Computed values

* elemental silicon (Si), H-Au pair (H(i)–Au(Si)), charge +1, spin 1/2, about C1 symmetry, nucleus: Si with 4 Si at 2.34 to 2.36 Å, 6.05 Å from the atom with the most spin: HSE06 hybrid DFT (remark: the isotropic part lacks core polarization) isotropic hyperfine interaction with the ²⁹Si nucleus -15.7 MHz, ²⁹Si anisotropic HFCC A_aniso (A∥ = A_iso + 2A_aniso) -4.81 MHz